First-principles data

formula & case & method & remark & share of O in the valence band edge & share of Cd in the valence band edge & share of O in the conduction band edge & share of Cd in the conduction band edge & share of Mg in the conduction band edge \\
\hline
rock-salt MgO with 4 Cd for Mg in 16 formula units & one quasi-random cell, stress-free, space group P1 & r2SCAN+rVV10 & not checked against measurements & 0.73 & 0.26 & 0.47 & 0.36 & 0.18 \\